Calculated properties

| formula | space group | functional | E_f [eV atom⁻¹] |
|---|---|---|---|
| Na2In2GeSe6 | Cc | HSEsol | -0.80 |
| WAl4 | Cm, monoclinic | PET-OMat (a learned potential that was trained on PBE), at its own relaxed structure and not DFT's | -0.14 |
| vacancy-ordered double perovskite cesium tellurium bromide | - | PBE+D3 | -1.13 |
| Heusler Rh2MnSn | - | HSE06, corrected for spin-orbit coupling | -0.81 |